{"formula": "NbSe5", "case": "I dopant on a Se site (next to 1 Nb and 2 Se) in a sheet, 1-in-30 replacement", "xc": "PBEsol", "work function [eV]": 4.6}
{"formula": "(1 0 1) AgAl8 surface", "sg": "I4/mmm", "case": "film 10.9 angstroms in thickness", "xc": "LDA", "work function [eV]": 4.4}
{"formula": "(1 0 1) Ti2Ge surface", "sg": "I4/mcm", "case": "film 3.9 angstroms in thickness", "xc": "SCAN+rVV10", "work function [eV]": 3.9}
{"formula": "V3C", "sg": "Pnma", "case": "(100) surface, 8.2 Å film", "xc": "r2SCAN", "work function [eV]": 3.7}